First-principles data

Q: What does r²SCAN give for a pair made of interstitial hydrogen and a germanium vacancy defect in rutile germanium(IV) oxide (#136) (charge -3, Cs symmetry, atom: the defect's H, with 1 O as neighbours)?
A: The H···O distance to the nearest acceptor that the O–H bond points toward is 2.07 Å, the O···O separation in the O–H···O contact with the nearest acceptor that the bond faces is 2.92 Å and the O-H···O angle to the nearest acceptor that the O-H bond points toward is 142 °.